1. Cd1 Se1 Te1 Zn1 in R3m: r2SCAN+rVV10 bulk modulus 53 GPa
2. Fe1 Gd1 O6 Pb1 Ti1 in P2_1: r2SCAN net moment 0.00 μB/atom
3. Ba6 Bi11 Mg12 Sb1 in P31m: r2SCAN density 5.73 g/cm³, energy above competing phases 0 meV/atom, cohesive energy 2.83 eV/atom
4. Ca1 F4 Sn1 in Amm2: a learned potential, harmonic, on a structure that the potential relaxed and DFT didn't lowest optical phonon at Γ (negative if imaginary) by a learned potential 26 cm⁻¹, highest phonon at Γ without the LO shift by a learned potential 375 cm⁻¹, lowest phonon among the waves that double the cell (negative if imaginary) by a learned potential -92 cm⁻¹, most imaginary phonon (negative, or 0 if there is none) by a learned potential -92 cm⁻¹, top of the phonon spectrum by a learned potential 430 cm⁻¹
5. Mg2ScS3 in P63/mmc, (10-13) surface: r2SCAN+rVV10 surface energy 1.17 J/m2
6. Au1 B1 Ca1 Pt2 in P4mm: PBEsol phonon-limited resistivity at 300 K 7.4 μΩ cm
7. Y3Th6N8 in P-31m: r2SCAN bulk modulus 145 GPa
8. O3 Te1 Zn1 in Pbca: r2SCAN+rVV10 bulk modulus 65 GPa
9. Mo1 O4 Zn3 in P-4m2: r2SCAN+U shear modulus 36 GPa, Young's modulus 101 GPa
10. F1 N1 O2 in P-1: r2SCAN+rVV10 net moment 0.00 μB/atom
11. As2 Sr1 Zn2 in P-3m1, temperature: 600, bands: hse06, carriers: electrons, doping: 19: AMSET without the carriers' screening of phonons (r2SCAN's bands fitted to HSE06's, with spin-orbit coupling) Seebeck coefficient with 10¹⁹ electrons per cm³ at 600 K by AMSET -309 μV/K, peak power factor with electrons at 600 K by AMSET 26.4 μW/(cm K²), peak power factor with electrons at 600 K by AMSET along the best axis 37.3 μW/(cm K²), ratio of the best axis's peak power factor with electrons at 600 K by AMSET to the worst axis's at that doping 7.2, peak figure of merit with electrons at 600 K for an assumed lattice 0.75
12. B1 Co1 O3 in R-3c, temperature: 300, grain: 20: Boltzmann equation in r2SCAN mean lattice thermal conductivity at 300 K by the Boltzmann equation in r2SCAN 68.55 W/(m K), lattice thermal conductivity in its worst direction at 300 K by the Boltzmann equation in r2SCAN 64.57 W/(m K), ratio of the best direction's lattice thermal conductivity to the worst's at 300 K by the Boltzmann equation in r2SCAN 1.09, mean width of the phonons, as a share of their frequency, at 300 K by the Boltzmann equation in r2SCAN 0.45 %, share of the lattice thermal conductivity that is tunnelling between modes at 300 K by the Boltzmann equation in r2SCAN 0.49 %, mean lattice thermal conductivity in r2SCAN at 300 K in grains of 20 nm 15.4 W/(m K)